At the GGA-PBEsol level, FeRhSi2 (space group P4/mmm) shows a longitudinal speed of sound in a polycrystal of 6.214 km/s, a transverse speed of sound in a polycrystal of 2.406 km/s and an elastic Debye temperature of 358.2 K.
According to r2SCAN meta-GGA, Na$_{2}$HgSnSe$_{2}$S$_{2}$ (space group C2, monoclinic) has a longitudinal speed of sound in a polycrystal of 2.948 km/s, a transverse speed of sound in a polycrystal of 1.317 km/s and an elastic Debye temperature of 144.4 K.
At the GGA-PBEsol level, ordered In$_{0.75}$Ga$_{0.25}$Sb$_{0.25}$P$_{0.25}$As$_{0.5}$ (space group Cm, monoclinic) shows a longitudinal speed of sound in a polycrystal of 4.101 km/s, a transverse speed of sound in a polycrystal of 2.216 km/s and an elastic Debye temperature of 244.0 K.
According to GGA-PBEsol, Zn2Cd3S3Te2 (space group C2) has a longitudinal speed of sound in a polycrystal of 3.958 km/s, a transverse speed of sound in a polycrystal of 1.954 km/s and an elastic Debye temperature of 221.9 K.
According to GGA-PBEsol, Cd$_{2}$Mg$_{2}$HgZnS$_{6}$ (space group Cm, monoclinic) has a longitudinal speed of sound in a polycrystal of 4.447 km/s, a transverse speed of sound in a polycrystal of 2.074 km/s and an elastic Debye temperature of 244.2 K.
According to GGA-PBEsol, Ti$_{6}$Al$_{3}$C$_{2}$N (space group Cm, monoclinic) has a longitudinal speed of sound in a polycrystal of 8.527 km/s, a transverse speed of sound in a polycrystal of 5.291 km/s and an elastic Debye temperature of 731.8 K.
At the GGA-PBEsol level, NaLiAgAs (space group F-43m, cubic) shows a longitudinal speed of sound in a polycrystal of 3.966 km/s, a transverse speed of sound in a polycrystal of 2.067 km/s and an elastic Debye temperature of 266.9 K.
At the GGA-PBEsol level, HfTaW2Si2 (space group Fmm2) shows a longitudinal speed of sound in a polycrystal of 5.271 km/s, a transverse speed of sound in a polycrystal of 2.903 km/s and an elastic Debye temperature of 386.9 K.
At the PET-OMat-S (machine-learned potential) level, Rb2AuCl (space group Fm-3m) shows a longitudinal speed of sound in a polycrystal of 2.118 km/s, a transverse speed of sound in a polycrystal of 1.131 km/s and an elastic Debye temperature of 114.7 K.
According to GGA-PBEsol, Ti$_{3}$TaNb$_{2}$Mo$_{3}$Al$_{3}$ (space group Cmm2, orthorhombic) has a longitudinal speed of sound in a polycrystal of 5.970 km/s, a transverse speed of sound in a polycrystal of 3.217 km/s and an elastic Debye temperature of 423.9 K.
At the MACE-MPA-0 (machine-learned potential) level, ZrIn$_{6}$ (space group Fm-3m, cubic) shows a longitudinal speed of sound in a polycrystal of 3.611 km/s, a transverse speed of sound in a polycrystal of 1.941 km/s and an elastic Debye temperature of 219.0 K.
At the GGA-PBEsol level, Zr$_{2}$Nb$_{2}$CN (space group P2/m, monoclinic) shows a longitudinal speed of sound in a polycrystal of 6.567 km/s, a transverse speed of sound in a polycrystal of 3.567 km/s and an elastic Debye temperature of 482.5 K.
As measured, SiC (F-43m) has a longitudinal speed of sound of 11.2 km/s (cubic) and a Debye temperature of 1200 K (3C). As measured, SiC (P63mc) has a transverse speed of sound of 7.62 km/s (ceramic, pressureless sintered Regular Hexoloy, residual porosity, density 3.152 g/cm3, ultrasonic). According to GGA-PBEsol, zincblende SiC has a longitudinal speed of sound in a polycrystal of 12.10 km/s, a transverse speed of sound in a polycrystal of 7.630 km/s and an elastic Debye temperature of 1147 K.
At the PET-OMat-S (machine-learned potential) level, MnRhPtZn (space group F-43m) shows a longitudinal speed of sound in a polycrystal of 4.707 km/s, a transverse speed of sound in a polycrystal of 2.438 km/s and an elastic Debye temperature of 335.5 K.
At the HISS level, ordered AgIn$_{0.5}$Ga$_{0.5}$S$_{0.5}$Se$_{1.5}$ (space group P1, triclinic) shows a longitudinal speed of sound in a polycrystal of 3.870 km/s, a transverse speed of sound in a polycrystal of 1.857 km/s and an elastic Debye temperature of 211.6 K.
At the HISS+SOC level, ordered SrSe$_{0.25}$Te$_{0.25}$S$_{0.5}$ (space group Cmmm, orthorhombic) shows a longitudinal speed of sound in a polycrystal of 4.514 km/s, a transverse speed of sound in a polycrystal of 2.672 km/s and an elastic Debye temperature of 281.3 K.
At the GGA-PBEsol level, GaAlBP$_{3}$ (space group Imm2, orthorhombic) shows a longitudinal speed of sound in a polycrystal of 7.623 km/s, a transverse speed of sound in a polycrystal of 4.408 km/s and an elastic Debye temperature of 565.2 K.
According to r2SCAN meta-GGA, cubic double perovskite Ba$_{2}$MgWO$_{6}$ has a longitudinal speed of sound in a polycrystal of 5.860 km/s, a transverse speed of sound in a polycrystal of 3.392 km/s and an elastic Debye temperature of 472.5 K.
According to PBEsol+D3(BJ)-ATM, ordered Ba$_{0.5}$Sr$_{0.25}$Ca$_{0.25}$Te (space group Cmmm, orthorhombic) has a longitudinal speed of sound in a polycrystal of 3.584 km/s, a transverse speed of sound in a polycrystal of 2.029 km/s and an elastic Debye temperature of 202.5 K.
According to PET-OMAD-S (machine-learned potential), Cd$_{6}$SnO$_{8}$ (space group Fm-3m, cubic) has a longitudinal speed of sound in a polycrystal of 4.991 km/s, a transverse speed of sound in a polycrystal of 2.511 km/s and an elastic Debye temperature of 350.8 K.
According to SG4, Li$_{2}$ZnBr$_{2}$Cl$_{2}$ (space group Cmm2, orthorhombic) has a longitudinal speed of sound in a polycrystal of 2.783 km/s, a transverse speed of sound in a polycrystal of 1.477 km/s and an elastic Debye temperature of 167.9 K.
At the HSE06 hybrid DFT level, ordered LaRuSi$_{0.5}$Ge$_{0.5}$ (space group Imma, orthorhombic) shows a longitudinal speed of sound in a polycrystal of 4.182 km/s, a transverse speed of sound in a polycrystal of 2.446 km/s and an elastic Debye temperature of 288.9 K.
At the HSE12 level, HgIn2Te2Se2 (space group P2) shows a longitudinal speed of sound in a polycrystal of 2.933 km/s, a transverse speed of sound in a polycrystal of 1.631 km/s and an elastic Debye temperature of 169.1 K.
At the GGA-PBEsol level, Sc$_{6}$As$_{3}$Te$_{2}$Se (space group C2/m, monoclinic) shows a longitudinal speed of sound in a polycrystal of 5.312 km/s, a transverse speed of sound in a polycrystal of 3.104 km/s and an elastic Debye temperature of 369.4 K.